First-principles data

[HSE06-D3(BJ)//r2SCAN+rVV10 with a ωB97M-V cluster correction] dimerized silicon (100)-(2×1) with one Si–H bond per dimer atom, reaction Si-H* + Zr(NMe2)4 → Si-NMe2* + ZrH(NMe2)3 (ligand's swap with surface hydrogen), 1.18 nm² supercell (remark: not checked against measurements): adsorption energy before reaction (negative if bound) = -0.78 eV, reaction energy (from the separated reactants to the separated products) = 0.30 eV, reaction energy (from the separated reactants to the adsorbed products, before desorption) = -0.90 eV, desorption energy of the gaseous product = 1.20 eV
[HSE06-D3(BJ)//r2SCAN+rVV10 with a ωB97M-V cluster correction] β-Si3N4(0001) with 6.0 surface NH2 and 6.0 surface NH species per square nanometre, reaction N-SiH2(NEt2)* + NH2 → N-SiH2(NH2)* + NEt2 (ligand's substitution by a radical; following N-H* + SiH2(NEt2)2 → N-SiH2(NEt2)* + HNEt2; the grafted Si is bonded to one NH of the surface), 1.50 nm² surface cell (remark: not checked against measurements; the surface has already gained unpaired spins): adsorption energy before reaction (negative if bound) = -0.29 eV
[rev-vdW-DF2//r2SCAN+rVV10] hydroxylated α-cristobalite SiO2(101) with 4.9 single silanols per nm², reaction O-SbI2* + H2O → O-SbI(OH)* + HI (co-reactant's ligand exchange; following O-H* + SbI3 → O-SbI2* + HI; the grafted Sb is bonded to one O of the surface), 1.63 nm² surface cell (remark: not checked against measurements): adsorption energy before reaction (negative if bound) = -0.69 eV, reaction energy (from the separated reactants to the separated products) = 0.61 eV, reaction energy (from the separated reactants to the adsorbed products, before desorption) = 0.33 eV, desorption energy of the gaseous product = 0.28 eV
[HSE06-D3(BJ)//r2SCAN+rVV10] dimerized Ge(100)-(2×1) with one terminal Ge-H bond per dimer atom, etch step (*Ge)2(*GeH)GeH + NF2(g) → (*Ge)2(*GeH)Ge• + NHF2(g) (NF2• taking H), 1.28 nm² surface cell (remark: not checked against measurements): adsorption energy before reaction (negative if bound) = -0.12 eV, reaction energy (from the separated reactants to the separated products) = -0.17 eV, reaction energy (from the separated reactants to the adsorbed products, before desorption) = -0.40 eV, desorption energy of the gaseous product = 0.23 eV